Simulation summary

When a surface Co atom (bonded to 9 Co, and to N of the adsorbate; level with the adsorbate-free surface's top heavy atom) beside intact adsorbed pyrrole on adsorbate-free Co(0001) (areal coverage of 1.19 per square nanometer) is calculated with RPBE ΔSCF on r²SCAN+rVV10 geometries (remark: its lab check passed, but had no case like this; about the mean of a spin-split line), the core-level Co 2p3/2 binding-energy shift (relative to the substrate's own line) is -0.12 eV.